Formula, Space group, System, Theory, Remark, Substitution energy [eV]
α-gallia, R-3c, "Au-on-Ga substitution, on 1 of 16 sublattice sites", r2SCAN+D3(BJ)-ATM, -, 7.02
monoclinic Sr2Hf3S8, C2/m, "Br-on-S substitution (site 1 of 3), on 1 of 16 sublattice sites", PET-MAD-S 1.6 (machine-learned potential), -, 0.40
tetragonal VMoRu, P4/nmm, "Fe-on-vanadium substitution, on 1 of 8 sublattice sites", hybrid DFT (HSE06), -, 1.14
Ti8CN4, P-4m2, "W substituting for Ti (site 1 of 4), 1 in 16", DFT (PBEsol), -, 1.63
La2PdAs2, P63/mmc, "Pt substituting for Pd, 1 in 6", hybrid DFT (HSE06), -, -0.07
Ag4Zn, C2/m, "Au substituting for Ag (next to 8 Ag and 4 Zn), 1 in 28", DFT (r2SCAN), -, -0.35
rock-salt manganese mononitride, -, "Pb-on-Mn substitution, on 1 of 16 sublattice sites", SCAN+rVV10, not the ground state; doubtful: it includes the strain energy of another functional's geometry, 5.57
tetragonal strontium orthostannate, P42/ncm, "Ta-on-Sn substitution, on 1 of 4 sublattice sites", DFT (PBEsol), doubtful, -2.73